Calculated properties

Crystal, Case, Theory, Remark, Result
free-standing (101) slab of tetragonal (P42/nmc) HfO2 with 6 cation layers, "planes indexed in a 3.6 Å × 3.6 Å × 5.2 Å cell, no surface passivation, 1 substitutional Mg (Hf site, 2nd cation layer) and 1 vacant O site per 45 Å² cell", one-shot HSE06 on r²SCAN+rVV10 orbitals and geometries, not checked against measurements; the doped film is only metastable, solution energy (taking up rock-salt MgO and giving off monoclinic HfO2) 0.189 eV per Mg
"unsupported ultrathin film of alpha-phase Al2O3 (corundum, R-3c) consisting of 8 cation layers parallel to (10-10)", "indexed on a 4.8 × 4.8 × 13.0 Å cell, 2×1 cell, bare, doped with 2 Mg for Al and 1 O vacancy per 123 Å² cell, dopants in the outermost cation layer", r²SCAN on r²SCAN+rVV10 geometries, not checked against measurements, solution energy (taking up rock-salt MgO and giving off corundum) 0.044 eV per Mg; change on doping in the vacuum-level step (face near the dopants minus far face) -0.79 eV